Compound & Symmetry & Case & Theory & Remark & Result \\
\hline
orthorhombic HfZr2Rh2NiAl3(010) slab & Amm2, orthorhombic & 6.1 Å film & WC & doubtful: it includes the strain energy of another functional's geometry & surface energy 2.30 J/m2 \\
Au3In5Sb & Imm2 & (010) surface, 13.9 Å film & PET-OMAD-S (machine-learned potential) & - & surface energy 0.66 J/m2 \\
triclinic Mn2ZnGa9 & P1, triclinic & far pair & HSEsol & - & density of states within about 0.4 eV of the Fermi level 0.366 states/eV per atom; spin polarisation near the Fermi level -35.03 %; net spin moment of the cell 12.42 μB; largest spin moment on one atom 3.333 μB \\
HfZr2S6 & P-31m & - & SCAN+rVV10 & - & volume 22.7 Å³/atom \\
monoclinic ordered PtSe1.4Te0.6 & Cm, monoclinic & - & N12 & - & density of states within about 0.4 eV of the Fermi level 0.332 states/eV per atom \\
cubic WMnRu2 & Fm-3m, cubic & molybdenum replacing tungsten, 1 in 8 & PBEsol+DMFT & - & largest lasting moment of a d shell in the paramagnet 3.734 μB; largest instantaneous moment of a d shell 3.871 μB \\
monoclinic AsP & C2/m, monoclinic & free-standing 2D crystal, 1 layer & HSE06+BSE & - & binding energy of the lowest direct exciton 0.690 eV; energy of the lowest bright exciton 1.938 eV \\
Ca2IrNi4Sb3 & C222 & Ag substituting for Ni (site 3 of 3), 1 in 12 & WC & - & density of states within about 0.4 eV of the Fermi level 0.796 states/eV per atom \\
tetragonal Mg5Pd4Sn & P4/mmm, tetragonal & indium replacing magnesium (site 3 of 3), 1 in 20 & r2SCAN & - & density of states within about 0.4 eV of the Fermi level 0.309 states/eV per atom \\
orthorhombic GaB2As2Sb(100) slab & Imm2, orthorhombic & 5.3 Å film & r2SCAN+SOC & - & work function 5.09 eV \\
trigonal Pd2Au7 & P-31m, trigonal & - & PBEsol & - & formation energy -0.04 eV/atom \\
rhombohedral ordered ZnS0.2Se0.6Te0.2(11-20) slab & R3m, rhombohedral & 8.0 Å film & WC & - & calculated band gap 1.75 eV \\
monoclinic Fe3S4 & C2/m, monoclinic & - & r2SCAN & - & mean distance from Fe to its 6 nearest neighbours 2.312 Å \\
BaGa3 & P63/mmc & (10-11) surface, 10.9 Å film & PBEsol & - & density of states within about 0.2 eV of the Fermi level 0.463 states/eV per atom \\
TaWN & P31m & - & LDA & - & density of states within about 0.4 eV of the Fermi level 0.481 states/eV per atom \\
hexagonal Ti2NiAl3(10-10) slab & P63/mmc, hexagonal & 13.2 Å film & HSE06 & doubtful & work function 4.01 eV \\